First-principles data

Compound & System & Method & Net spin on the atom (in its Voronoi cell) [electrons] \\
\hline
Si-I & Fe_i-Al_Si associate, charge 0, spin 3/2, about Cs symmetry, nucleus: Si with 4 Si at 2.32 to 2.35 Å, 4.82 Å from the atom with the most spin & r2SCAN on HSE06 geometries & 0.033 \\